DFT results

With PBEsol + Boltzmann transport with a constant mean free path, we obtain for RhSn2 in No. 64 (structure optimized with r2SCAN, axes chosen so that a > c > b) (remark: the same calculation in r2SCAN missed its lab check; so anisotropic that a polycrystal's value can lie far from the mean) an apparent charge-carrier density from the modulus of the mean Hall constant at 295 K of 1.11 ×10²² cm⁻³ and a Hall mobility per nm of mean free path at 295 K of 2.55 cm² V⁻¹ s⁻¹.
Calculations on the gas-phase dissociation SbCl2(NHMe) → SbCl2 + NHMe with PBE0-D3(BJ)//ωB97X-D3(BJ) (remark: not checked against measurements) yield a dissociation energy at 0 K of 2.53 eV.
Calculations on F-43m 3C-SiC with Bi impurities filling 6.25% of the C sites (N_Bi = 3.0×10²¹ cm⁻³) (neutral dopants on a regular lattice, r2SCAN cell of the dopant-free crystal, SOC off) with DFT-r2SCAN (remark: not checked against measurements; the valence band edge is ill-defined) yield a theoretical mean energy of the Bi p level in the gap (above the valence band edge) of 0.26 eV, a theoretical bottom of the Bi p level in the gap (above the valence band edge) of -0.28 eV, a theoretical top of the Bi p level in the gap (above the valence band edge) of 0.83 eV, an occupancy f of the Bi-p gap level of 100 % and a share on Bi of the Bi p level in the gap of 31 %.
Calculations on a Ti_{Hf} center in HfO2 in No. 29 (spin magnetic moments of 1 and 2 μB in charge states -1 and -2, respectively) with DFT-r2SCAN (remark: such energies were too low in their lab check) yield a vertical optical transition energy for electron ionization at q = -2 of 1.37 eV and a vertical optical emission energy, defect to valence band, charge -2 before capture of 3.56 eV.
With rev-vdW-DF2, we obtain for the elementary step N2H4* → NH2NH* + H* on Ru(0001) precovered with 1.3 cyclopentadienyl groups per nm² (surface cell area 1.59 nm²) (remark: this method missed its lab check on clean surfaces' barriers; any barrier to entering the layer is left out) an apparent activation barrier, referenced to the gas-phase reactant of -0.54 eV.
With DFT-r2SCAN, we obtain for an O atom (neighbours Zn at 2.01 Å (which has 4 O), Zn at 2.07 Å (4 O), In at 2.10 Å (4 O), In at 2.11 Å (5 O); 3.06 Å from the defect) at an O vacancy (charge +1; the missing O was bonded to 1 In and 3 Zn; nearest metals Zn at 1.9 Å, In at 1.9 Å, Zn at 2.3 Å, Zn at 2.5 Å and Zn at 3.5 Å) in In-Ga-Zn oxide (amorphous, 1:1:2 metal atomic ratio) (remark: not checked against measurements; a learned potential made the glass; this form is never the stable one in HSE06) a contact hyperfine parameter for O-17 of -51.4 MHz, a ¹⁷O hyperfine principal value (smallest in magnitude) of -37.2 MHz, a ¹⁷O hyperfine tensor eigenvalue of second-largest magnitude of -37.4 MHz and a ¹⁷O hyperfine coupling Azz (largest-magnitude principal value) of -79.5 MHz.
With r2SCAN on HSE06 geometries, we obtain for a vacancy of O next to a vacancy of O in hexagonal La2O3 in P-3m1 (charge -3, spin 3/2, on the O site with 4 La at a mean 2.39 Å and the O site with 4 La at a mean 2.39 Å, about C2h symmetry, nucleus: La with 7 O at 2.37 to 2.78 Å, 3.8 Å from the atom with the most spin, mean of 2 alike) (remark: the ground state is unsure) an integrated spin magnetization in the atom's Voronoi volume of -0.086 electrons.
With DFT-r2SCAN, we obtain for a Cu_{Zr} center in monoclinic ZrO2 in No. 14 (remark: the spin is unsure) a number of singly occupied orbitals in the +3 charge state of 0.0, a number of singly occupied orbitals in the +2 charge state of 1, a number of singly occupied orbitals in the +1 charge state of 0.0, a number of singly occupied orbitals in the -2 charge state of 1, a number of singly occupied orbitals in the -3 charge state of 0.0 and an on-site magnetic moment of Cu in the +2 charge state, integrated over the PAW sphere of 0.03 μB.
Calculations on a full inhibitor layer of (dimethylamino)trimethylsilane (bound by SiMe3(NMe2) → SiC5H14N* + ½ H2) on bare Pt(111) (1.67 nm² cell, 1.8 molecules per nm²) with optB88-vdW//r2SCAN+rVV10 (remark: r2SCAN+rVV10 missed its lab check on layers' densities and losses) yield a layer-averaged reaction energy per molecule of -1.13 eV and a reaction energy for returning the most weakly bound molecule to the layer of -1.02 eV.
With DFT-r2SCAN, we obtain for P substituting for Ru at the metastable form of the coincidence interface of RuAl(110) with O-terminated α-quartz SiO2(0001) (solute substitution for Ru at a distance of 2.6 Å from the interface plane, one solute per 1.26 nm², 10:6 surface-cell coincidence, 0° rotation, strain on SiO2 1.1% and -1%) (remark: not checked against measurements; an idealized interface, with no sites tried inside the SiO2; the partner has distorted; the clean interface may be only metastable; the host has moments that may be an artifact; the interface was relaxed in a higher electronic state) an energy change on moving the solute from a substitutional site in bulk RuAl to the segregation site of -3.31 eV.
Calculations on gaseous SnCl2(OH) (name: dichloro(hydroxo)tin) with ωB97X-D3(BJ) yield a maximum Hirshfeld Nα − Nβ on one Cl atom of 0.15 and a sum of Hirshfeld spin populations on O and H of the hydroxo ligand of 0.14.
Calculations on the initial uptake of tetrakis(tert-butoxo)hafnium after the inhibitor (dimethylamino)trimethylsilane (100 Pa; a full layer wherever it stays) on clean Ru(0001) surface versus an a-HfO2 surface with 6.7 OH groups per nm² (10 Pa precursor partial pressure) with transition-state theory on rev-vdW-DF2//r2SCAN+rVV10 (no better than guessing on published processes) (remark: this method missed its lab check on sticking probabilities; first steps on ideal surfaces, not a film's selectivity; one patch of a glass that a learned potential made; this approach missed its lab check on selectivity; uptake on HfO2 is rough; uptake on Ru(0001) may be too high) yield a log10 uptake rate on Ru(0001) minus log10 uptake rate on HfO2 at 150 °C of 3.5 and a log10 uptake rate on Ru(0001) minus log10 uptake rate on HfO2 at 250 °C of 3.3.
With DFT-r2SCAN, we obtain for H_i at the fcc Cu asymmetric Σ75 (3 -4 0)/(2 -11 10) GB (52.2° misorientation) (site at rank 78 of 151 in descending stability according to a machine-learned interatomic potential, solute atoms per area 1.04 nm⁻²) (remark: not checked against measurements) a segregation energy relative to the most stable bulk Cu site (negative = bound) of 0.03 eV.
With HSE06 on r2SCAN geometries, we obtain for a Ga atom (bonded to 4 O at 1.82 to 1.87 Å) (the higher in coupling of 2 such) in amorphous In-Ga-Zn oxide (In:Ga:Zn = 3:1:2) (defect-free, quenched sample 1) (remark: such values missed their lab check; a learned potential made the glass) a C_Q(⁷¹Ga) of 16.3 MHz.
With ωB97M-V//ωB97X-D3(BJ), we obtain for gaseous Rh(SiH3)(CO) (name: carbonyl(silyl)rhodium) a change in cation energy upon geometry optimization from the neutral structure of -0.44 eV and a change in anion energy upon geometry optimization from the neutral structure of -0.74 eV.
Calculations on GeFCl → GeCl + F (gas phase) with r2SCAN-D4//ωB97X-D3(BJ) (remark: not checked against measurements) yield a dissociation energy at 0 K of 5.44 eV.
Calculations on the band of the O-H stretch of hydrogen-bonded OH bonded to two Al and Hf (the higher in wavenumber of 2 such; one mode per cell) at the reacting site after the step O-HfCl3* + H2O → O-HfCl2(OH)* + HCl (earlier: HfCl4 binds at O-H and loses Cl as HCl) on α-Al2O3(0001) (hydroxylated, bridging OH: 15.3 nm⁻²) (cell area 1.4 nm²) with r2SCAN+rVV10 (remark: the product may have lower forms) yield an average interatomic distance in the bonds that stretch of 0.983 angstrom, a longitudinal Cartesian force constant between the bonded atoms of 40.0 eV/Å² and a hydrogen-bonding distance r(H···O) of 2.04 angstrom.
With r2SCAN+rVV10, we obtain for Hf0.5Zr0.5O2 in the polar orthorhombic (Pca2₁) phase with anion-site N (3.12%) and compensating vacancies on 1.56% of the O sites ((001) layer biaxially strained by +2%, one Hf16Zr16O61N2 quasirandom cell, no configurational averaging) an average Z*_Born(Hf) of 5.21 e, an average Z*_Born(Zr) of 5.26 e, an average Z*_Born(O) of -2.64 e and an average Z*_Born(N) of -3.09 e.
With HSE06-D3//r2SCAN+rVV10, we obtain for SiH2I2/β-Si3N4(0001) with 6.0 OH and 6.0 NH per nm² (undissociated, 0.67 molecules/nm²) (remark: not checked against measurements; the surface is metastable, as it has a lower form) an adsorption energy, negative when adsorption is favourable of -0.66 eV.
With r2SCAN+rVV10//rev-vdW-DF2, we obtain for A15 Mo3Si in Pm-3n (remark: not checked against measurements) a harmonic-level free energy change on formation from the elements at 200 °C of -0.339 eV/atom, a harmonic-level free energy change on formation from the elements at 300 °C of -0.339 eV/atom and a harmonic-level free energy change on formation from the elements at 400 °C of -0.338 eV/atom.
With DD-PBE0, we obtain for an O vacancy in amorphous InGaZnO4 (Fermi level at the conduction band minimum, against ½O2) (remark: a learned potential made the glass; not checked against measurements; some of its traps are shallow in r2SCAN, and may ionise in a larger cell) a std. dev. of formation energy over sites, q = 0 of 0.48 eV.
Calculations on loss of OAc from gas-phase Mo(OAc)3⁺ to form Mo(OAc)2⁺ with ωB97M-V//ωB97X-D3(BJ) (remark: not checked against measurements) yield a ΔE_diss(0 K) of 4.31 eV.
With HSE06-D3(BJ)//r2SCAN+rVV10, we obtain for the reaction PH3(g) → PH2* + H* (dissociative adsorption) at the two atoms of one dimer (bare Si and bare Si) on clean Si(001)-2×1 with one C atom just underneath the site (2.36 nm² surface cell) (remark: r2SCAN+rVV10 missed its lab check on barriers; the adsorbed state is at another site) an activation barrier relative to the adsorbed state of 0.74 eV.
With transition-state theory on optB88-vdW//r2SCAN+rVV10, we obtain for the reaction [C2H3O2]* + MoCl5 → Cl* + [C2H3O2]MoCl4* at a full inhibitor layer of acetic acid (bound by AcOH → C2H3O2* + ½ H2; 7.4 per nm²) on clean (110) facet of W (10 Pa gas pressure, 1.48 nm² cell) (remark: not checked against measurements; each molecule is taken to wait as the bound ion; the adsorbed precursor is ionized, so this holds only at about one per cell; with estimated vibrations) an Arrhenius activation energy referenced to the adsorbed state at 400 °C of 2.94 eV, a base-10 logarithm of the unimolecular rate constant from the adsorbed state in s⁻¹ at 400 °C of -10.6 and a log10(r_fwd / s⁻¹) per site at 400 °C, reverse reaction neglected of -11.9.
With rev-vdW-DF2, we obtain for the cleavage of adsorbed SiHCl into adsorbed SiH and one Cl adatom on the Si-terminated (021) face of TiSi2 in the C49 structure (lattice constants ordered a < c < b) (remark: not checked against measurements) a reaction energy at infinite separation of the adsorbed species of -0.67 eV.
Calculations on a B_{Ge}-H_{i} pair in zinc-blende SiGe in No. 216 (an ordered alloy, charge -1, spin 1/2, about C3v symmetry, nucleus: Si with 4 Ge at 2.40 to 2.41 Å, 6.79 Å from the atom with the most spin, mean of 3 alike) with r2SCAN on HSE06 geometries (remark: this charge is never the stable one; probably depends on the cell's size; rough, as it's sensitive to the k-mesh; the isotropic part lacks core polarization) yield a Fermi-contact hyperfine coupling a for silicon-29 of -9.77 MHz and an anisotropic HF interaction constant b for ²⁹Si (defined by A∥ = a + 2b) of -0.05 MHz.
With DFT-PBEsol, we obtain for the surface monovacancy on fcc Al(311) (bulk-truncated surface) (remark: not checked against measurements) a formation energy, with the bulk as the reference state of 0.22 eV.
With DFT-r2SCAN, we obtain for slip by 1/2[11-1] on (112) in CuPd in Pm-3m (remark: not checked against measurements) a γus (normal relaxation only) of 495 mJ/m², a fraction of the full slip at which the generalized stacking fault energy peaks, relaxed only along the normal of 0.5, a theoretical shear strength from the maximum slope of the γ-surface slip path, with relaxation only perpendicular to the slip plane of 6.49 GPa and a generalized stacking fault energy (GSFE) at the end of the slip path, relaxed only normal to the fault plane of 207 mJ/m².
With vdW-DF2, we obtain for SiMe3Cl adsorbed on bare cubic TaN(100), distorted (undissociated, 0.65 molecules/nm²) (remark: the same calculation in r2SCAN+rVV10 missed its lab check; the thin slab distorts; the surface is metastable, as it has a lower form; at best metastable, as a reacted form is lower in r2SCAN+rVV10) an adsorption energy, negative when adsorption is favourable of -0.55 eV.
With PBEsol + defect scattering theory, we obtain for a Cl_{i} center in TaSi2 in No. 180 (remark: not checked against measurements; a host atom left its site as it relaxed; another form has nearly the same energy) an orientationally averaged specific residual resistivity (dilute limit) of 57.5 μΩ cm per at.%.
With ωB97M-V/SMD//B3LYP-D4, we obtain for aqueous-phase scission of the tungsten–oxygen bond in WO2(OH)-OWO2OH (a molecular model for WO3) by the F⁻ ion (3 additional explicit H₂O, etchant at 1 mol L⁻¹, path starting with binding of the new group at the metal center) (remark: this method missed its lab check; includes the metal's uptake of water; the metal may hold too few waters; forms with a further bridge, which can be much lower, were left out) a ΔG(separated reactants → product complex) at 25 °C of -36.3 kJ/mol.
Calculations on F at the Σ5 (310)[001] symmetric tilt grain boundary in bcc Mo (interstitial, 6.37 solute atoms per nm²) with DFT-r2SCAN (remark: the solute changed the boundary's structure) yield a minimum F–Mo separation of 2.24 angstrom, a Bader charge of the F solute of -0.83 e and an expansion normal to the boundary relative to the clean boundary of 0.40 angstrom.